First-principles data

crystal, symmetry, case, lab value, method, remark, electron band mass [m_0]
Bi2SeO6, "Ccce, No. 68", -, -, DFT (PBEsol), -, 0.47
scandium(III) telluride, "R-3c, No. 167", -, -, hybrid DFT (HSE06), -, 0.53
HfSn2S4Se2, "C2/m, No. 12", -, -, optB86b-vdW, -, 0.78
tin dioxide, "I4_1/amd, No. 141", -, SnO2 (P42/mnm): electron mass = 0.3 m_e (density-of-states), DFT (PBEsol), -, 0.25
Fr3HF2, "P-3m1, No. 164", -, -, DFT (r2SCAN), -, 0.39
Ge2Mg2SeS2Te, "Cm, No. 8", -, -, DFT (r2SCAN), -, 0.41
Sr2Sb2O2Se3, C2/m, -, -, DFT (r2SCAN), -, 0.31
PbSrHfS4, "Cmmm, No. 65", -, -, DFT (PBEsol), doubtful, 0.23
Tl2PdHgCl6, C2/m, -, -, HLE17, doubtful, 3.68
GaAlS3, Cmc21, "sheet, 2 layers", -, DFT (r2SCAN), -, 0.34
Cs2PoAt6, "Fm-3m, No. 225", -, -, hybrid DFT (HSE06), -, 0.23
SiAsS, "P-1, No. 2", "isolated sheet, layer count 4", -, HSE06+D3, doubtful: the cell may not be fully relaxed, 0.35